[r2SCAN+rVV10] hydroxylated wurtzite ZnO(0001), with 5.6 bridging OH per nm², full inhibitor layer of butanethiol (bound by BuSH + OH* → C4H9S* + H2O), 1.44 nm² cell, 5.5 molecules per nm²: mean surface-adsorbate S-Zn bond length = 2.40 Å, mean net Bader charge of the largest adsorbed fragment per molecule = -0.49 e, dipole moment change per cell with respect to the uninhibited surface (positive end outward = positive) = -0.66 e Å